DFT results

HfNi2Si2 in I4/mmm
functional: GGA-PBEsol
second-order elastic constant C33: 297.4 GPa
second-order elastic constant C44: 100.4 GPa
Poisson's ratio (Hill): 0.308
isotropic aggregate VP: 5.839 km/s
polycrystalline transverse sound velocity: 3.073 km/s
Debye temperature ΘD from the average sound velocity: 432.6 K